Simulation summary

rhenium aluminum silicide Re₂AlSi [P4/mmm] by DFT (r2SCAN) => ρ 13.06 g/cm^3, energy above the lowest-energy combination of other phases 273 meV atom⁻¹, cohesion energy 5.96 eV atom⁻¹, DOS at the Fermi level 0.64 per eV per atom